DFT results

N12 predicts that AlMoNb<sub>2</sub>C<sub>2</sub> (P6<sub>3</sub>mc) has a heat of formation of -0.5 eV per atom.
SevenNet-0 (machine-learned potential) gives Ba<sub>8</sub>SiGe<sub>3</sub>O<sub>16</sub> (Pm) a heat of formation of -2.6 eV per atom.
r2SCAN gives WTiTa<sub>2</sub>Si<sub>4</sub> (Pmm2) a heat of formation of -0.2 eV per atom.
vdW-DF-cx gives B<sub>2</sub>NP (I-42d) a heat of formation of -0.7 eV per atom.
PET-OMat-S (machine-learned potential) gives AuAg<sub>2</sub>Pd<sub>9</sub> (P-3m1) a heat of formation of 0.0 eV per atom.
PBEsol gives Pd<sub>6</sub>Ti<sub>2</sub>ZrMg<sub>3</sub> (Immm) a heat of formation of -0.6 eV per atom.
r²SCAN+SOC predicts that BaMg2PtAu (I4mm) has a heat of formation of -0.7 eV per atom.
MACE-MPA-0 (machine-learned potential) gives Ge<sub>3</sub>Sn<sub>2</sub>C<sub>3</sub> (Fmm2) a heat of formation of 0.6 eV per atom.
MACE-MPA-0 (machine-learned potential) predicts that GaSnCu<sub>2</sub>P<sub>4</sub> (I-4) has a heat of formation of 0.0 eV per atom.
PBEsol predicts that CdPb<sub>2</sub>SSe<sub>2</sub> (Imm2) has a heat of formation of -0.5 eV per atom.
PBEsol gives PbMn<sub>2</sub>BaGe (Cmcm) (remark: not the ground state) a heat of formation of 0.0 eV per atom.
PBEsol predicts that Ag<sub>2</sub>ScYS<sub>4</sub> (Cmm2) has a heat of formation of -1.3 eV per atom.
HSE06 gives Al<sub>4</sub>Ga<sub>2</sub>Sb<sub>3</sub>As<sub>3</sub> (Pmm2) (remark: doubtful: it includes the strain energy of another functional's geometry) a heat of formation of -0.4 eV per atom.
LAK gives Ag<sub>2</sub>SrP<sub>2</sub> (I4/mmm) (remark: doubtful: it includes the strain energy of another functional's geometry) a heat of formation of -0.4 eV per atom.
r2SCAN predicts that Ga<sub>6</sub>PAs<sub>5</sub> (P-4m2) has a heat of formation of -0.5 eV per atom.
TM gives GeGaAsS (P3m1) (remark: doubtful: it includes the strain energy of another functional's geometry) a heat of formation of -0.3 eV per atom.
vdW-DF3-opt1 gives Cd3S2Se (Imm2) a heat of formation of -0.7 eV per atom.
HSE06 gives FeRh2Sb (I4/mmm) a heat of formation of -0.6 eV per atom.
SG4 predicts that Nb<sub>5</sub>TiSb<sub>2</sub> (P-4m2) has a heat of formation of -0.4 eV per atom.
PBEsol gives In<sub>3</sub>NaP<sub>2</sub>Se<sub>2</sub> (P-4m2) a heat of formation of -0.5 eV per atom.
r²SCAN+SOC predicts that Ga<sub>3</sub>PNSb (Cm) (remark: doubtful: it includes the strain energy of another functional's geometry) has a heat of formation of -0.1 eV per atom.
PET-MAD-S 1.6 (machine-learned potential) predicts that AlWNb<sub>6</sub> (Cmmm) has a heat of formation of -0.1 eV per atom.
r²SCAN+D3(BJ)-ATM predicts that CdHg2ZnTe4 (I-4) has a heat of formation of -0.4 eV per atom.
r2SCAN predicts that CuIrWV (Pmmm) has a heat of formation of -0.1 eV per atom.